Simulation summary

Within r2SCAN+rVV10, one CO2 molecule in a-SiO₂ (normal density, bond-switching model) (guest at the saddle point in one glass model's migration bottleneck, inside a ring with 7 Si and 7 O members, centred 2.04 Å from the nearest atom before gas insertion, tightest contact C to O 2.38 Å) (remark: the glass is a bond-switching model) is found to have a 7th highest harmonic frequency from the guest-only partial Hessian of 150 cm^-1 and a 8th highest harmonic frequency from the guest-only partial Hessian of 120 cm^-1.

One CH4 molecule in porous organosilicate glass (SiCOH) with two methyl groups to three Si (modelled as Si27C18O45H54) (at one cell's lowest site, centred 2.82 Å from the nearest atom of the undisturbed glass, closest contact H to H 2.53 Å, at rest) was studied in r2SCAN+rVV10 (remark: the glass is a bond-switching model), where its 7th highest harmonic frequency from the guest-only partial Hessian equals 1320 cm^-1, its 8th highest harmonic frequency from the guest-only partial Hessian equals 1310 cm^-1, its 9th highest harmonic frequency from the guest-only partial Hessian equals 1310 cm^-1, its 10th highest harmonic frequency from the guest-only partial Hessian equals 190 cm^-1, its 11th highest harmonic frequency from the guest-only partial Hessian equals 140 cm^-1 and its 12th highest harmonic frequency from the guest-only partial Hessian equals 100 cm^-1.

One CO molecule in Si₄₂C₁₀O₆₄ model of amorphous silicon oxycarbide containing 9 at.% carbon and no hydrogen (static, min.-energy site, 1 cell, d(center–nearest atom) = 3.41 Å in pristine glass, min. contact d(O···O) = 3.17 Å) was studied in r2SCAN+rVV10 (remark: the glass is a bond-switching model; for the intact gas, which may also react with the glass), where its highest harmonic frequency from the guest-only partial Hessian equals 2190 cm^-1, its 2nd highest harmonic frequency of the guest (host atoms fixed) equals 140 cm^-1, its 3rd highest harmonic frequency from the guest-only partial Hessian equals 120 cm^-1, its 4th highest harmonic frequency from the guest-only partial Hessian equals 70 cm^-1 and its 5th highest harmonic frequency from the guest-only partial Hessian equals 50 cm^-1.